Computed values

Calculations on Ga<sub>2</sub>In<sub>3</sub>Te<sub>5</sub> (space group I4/mmm) with PBEsol yield a bulk modulus B of 50 GPa. With SOGGA, we obtain for Zr<sub>Pt</sub> in cooperite (platinum(II) sulfide) (1 out of 16) a calculated E<sub>LUMO</sub> − E<sub>HOMO</sub> of 0.000 eV. With HISS, we obtain for a (001) film of Mg5In2Sn2 (about 12 Å thick (on the ordered crystal's own axes), with Cd for the outermost In) a work function φ of 3.7 eV. Calculations on a (110) slab of Hg<sub>2</sub>SSe (space group I-42d) (10.6 Å thick) with r2SCAN+rVV10 yield a calculated band gap E<sub>g</sub> of 0.6 eV. Calculations on Ir<sub>16</sub>Nb<sub>4</sub>PbMg<sub>11</sub> (space group I4/mmm) with HSE06 yield a density of states within about 0.4 eV of the Fermi energy of 0.145 states/eV per atom. With HISS, we obtain for W<sub>4</sub>Nb<sub>3</sub>Ta (space group Pmmm) a density of states within about 0.4 eV of the Fermi energy of 0.637 states/eV per atom. With r2SCAN, we obtain for a (010) slab of CuScSrTe<sub>3</sub> (space group P2<sub>1</sub>/m) (4.2 Å thick) a surface formation energy of 0.4 J/m2. Calculations on a (110) slab of Zn<sub>3</sub>Au<sub>4</sub>Ni (space group P4/mmm) (6.6 Å thick) with AM05 (remark: doubtful) yield a density of states within about 0.2 eV of the Fermi energy of 0.502 states/eV per atom. With HSE06, we obtain for RbSnInCl6 (space group P312) a calculated smallest direct gap of 4.107 eV. With PBEsol, we obtain for a (100) slab of ZnSrAsF (space group P4/nmm) (4.1 Å thick) a VBM depth below vacuum of 4.1 eV. Calculations on a neutral Pt vacancy in Y2Pt2In3 (space group C2/m) (28-atom cell) with MVS yield a density of states within about 0.4 eV of the Fermi energy of 0.579 states/eV per atom. Calculations on ScIr3B2 (space group P6/mmm) with LDA+SOC (remark: doubtful: the cell's symmetry or starting geometry may have kept it from a lower structure) yield a density of states within about 0.4 eV of the Fermi energy of 0.434 states/eV per atom. Calculations on Ag<sub>Hg</sub> in SnHgNa<sub>2</sub>Se<sub>4</sub> (space group I-4) (1 out of 4) with r2SCAN+D3(BJ) yield a net spin magnetic moment per cell of 1 μ_B and a maximum local spin moment of 0.202 μ_B. With BLYP, we obtain for WLa<sub>2</sub>O<sub>6</sub> (space group Pmn2<sub>1</sub>) (remark: doubtful: it includes the strain energy of another functional's geometry) an E<sub>form</sub> of -3.1 eV/atom. As measured, WLa2O6 (phase not stated) has a formation enthalpy of -2807 kJ/mol. Calculations on a (001) slab of InPtSr (space group P2<sub>1</sub>3) (14.0 Å thick) with LDA yield a density of states within about 0.2 eV of the Fermi energy of 0.495 states/eV per atom. With vdW-DF-cx, we obtain for the (100) surface of Ca2LaIr (space group Pnma) (11.3 Å film) a surface formation energy of 1.2 J/m2.